First-principles data

Compound, System, Theory, Remark, Forward barrier height [eV], Backward barrier [eV], "Energy difference between final and initial states, E_f − Ei [eV]"
O vacancy near the interface of SiO2-on-Si(001) (structure model 3), "5.7 Å into the amorphous SiO2 from interface 1, total charge 0, reaction: Si-Si + H2O → Si-OH + H-Si", HISS, one path at one site in one model; not checked against measurements, 1.13, 3.39, -2.26